Task: estimate the DFT-r2SCAN result for Rb2AgIrBr6 (space group Fm-3m).
Answer: ΔHf -1.0 eV atom⁻¹

Task: estimate the DFT-r2SCAN result for Cs2PbBr2Cl4 (space group I4/mmm).
Answer: electronic dielectric permittivity εel (r2SCAN meta-GGA) 3.46

Task: estimate the r2SCAN+U result for Bi4NiCoO8 (space group P-1).
Answer: mean atomic volume 15 A^3/atom

Task: estimate the DFT-r2SCAN result for Gd3HCO2 (space group R-3m).
Answer: crystal density 8.23 g/cm3, E_compound − E_competing phases 35 meV per atom and crystal binding energy relative to isolated atoms 5.98 eV atom⁻¹

Task: estimate the r2SCAN+U+rVV10 result for FeWCl5 (space group C2/m).
Answer: largest atom-resolved magnetic moment 3.56 Bohr magnetons, spontaneous magnetization 0.00 T and lowest energy among non-FM spin configurations, referenced to FM -236 meV per magnetic atom

Q: What does DFT-r2SCAN give for HgF4 (space group Cmce)?
A: The magnetic moment per atom is 0.0 μB per atom.

Task: estimate the DFT-HSE06 result for SrPb2(PF6)F5 (space group P1).
Answer: calculated minimum direct band gap 6.69 eV

Q: What does DFT-PBE give for LuNbO4 (space group Cmcm)?
A: The mean atomic volume is 16 A^3/atom.

Q: What does DFT-r2SCAN give for Ac2CuO4 (space group I4/mmm)?
A: The calculated minimum direct band gap is 0.95 eV.

Task: estimate the DFT-r2SCAN result for RbAgF3 (space group I4/mcm).
Answer: ΔHf -2.1 eV atom⁻¹

Task: estimate the DFT-r2SCAN result for Li7Sn3 (space group P21/m).
Answer: crystal density 3.69 g/cm3, E_compound − E_competing phases -2 meV per atom, crystal binding energy relative to isolated atoms 2.51 eV atom⁻¹ and electronic DOS g(EF) 0.16 per eV per atom
In experiments on Li7Sn3 (P21/m), the density is 3.72 g/cm³ (monoclinic, directly measured density).

Task: estimate the HSEsol result for Rb2S2 (space group Immm).
Answer: magnetic moment per atom 0.0 μB per atom

Q: What does DFT-r2SCAN give for NbCoB2 (space group Pnma) (no spin)?
A: The ΔHf is -0.6 eV atom⁻¹.

Q: What does r2SCAN+U give for Cs2NiGaO4 (space group I-4)?
A: The largest atom-resolved magnetic moment is 1.94 Bohr magnetons, the spontaneous magnetization is 0.00 T and the lowest energy among non-FM spin configurations, referenced to FM is -6 meV per magnetic atom.

Task: estimate the DFT-r2SCAN result for LiBeAlF6 (space group P1).
Answer: mean atomic volume 10 A^3/atom

Q: What does DFT-HSE06 give for RbLiLu2Te4 (space group R-3m)?
A: The calculated minimum direct band gap is 2.97 eV.

Task: estimate the DFT-PBE result for LaFe3 (space group P63/mmc).
Answer: mean atomic volume 18 A^3/atom

Q: What does DFT-r2SCAN give for LiEuS2 (space group R-3m)?
A: The crystal density is 4.32 g/cm3, the E_compound − E_competing phases is 82 meV per atom, the crystal binding energy relative to isolated atoms is 4.19 eV atom⁻¹ and the electronic DOS g(EF) is 0.59 per eV per atom.

Q: What does DFT-HSE06 give for LiCa2LuO4 (space group Fmm2)?
A: The calculated energy gap is 5.8 eV.

Task: estimate the DFT-HSE06 result for CsNa2Au3Sb2 (space group R-3m).
Answer: magnetic moment per atom 0.0 μB per atom

Q: What does r2SCANh give for Mg2HfTiO6 (space group R3)?
A: The ΔHf is -3.3 eV atom⁻¹.

Task: estimate the r2SCAN+rVV10 result for TaI5 (space group P-1).
Answer: crystal density 5.80 g/cm3, E_compound − E_competing phases -89 meV per atom and crystal binding energy relative to isolated atoms 3.13 eV atom⁻¹
Experiment gives TaI5 (orthorhombic, Pnma) a density of 5.8 g/cm³.

Task: estimate the DFT-HSE06 result for Ba2SrCu3O6 (space group C2/m).
Answer: calculated minimum direct band gap 3.06 eV and crystal density 5.99 g/cm3

Q: What does r2SCAN+rVV10 give for SiCl2F2 (space group Fdd2)?
A: The crystal density is 2.04 g/cm3, the E_compound − E_competing phases is 19 meV per atom and the crystal binding energy relative to isolated atoms is 4.27 eV atom⁻¹.